{"compound": "HMnCl3", "space_group": "P-1, triclinic", "system": "neutral manganese vacancy defect, 30-atom host supercell", "method": "rVV10", "remark": "not the ground state", "total spin magnetic moment of the cell [μB]": 23, "largest on-site spin moment [μB]": 4.370}
{"compound": "RbAgSe3", "space_group": "C2/c, monoclinic", "system": "antimony dopant on a selenium site (4-fold site), 1/18 substitution", "method": "PBEsol", "total spin magnetic moment of the cell [μB]": 1, "largest on-site spin moment [μB]": 0.260}
{"compound": "InAl3N4", "space_group": "P21, monoclinic", "system": "carbon dopant on a nitrogen site (site 1 of 4), 1/16 substitution", "method": "PBEsol", "total spin magnetic moment of the cell [μB]": 1, "largest on-site spin moment [μB]": 0.379}
{"compound": "Ca2Nb2O7", "space_group": "C2/m, monoclinic", "system": "sodium dopant on a calcium site, 1/6 substitution", "method": "r²SCAN", "total spin magnetic moment of the cell [μB]": 1, "largest on-site spin moment [μB]": 0.138}